Simulation summary

According to r²SCAN+rVV10 with HSE06 band edges, CH on Mo0.25W0.75Te2 has an Ec(CH) - Ec(Mo0.25W0.75Te2) of 2.51 eV.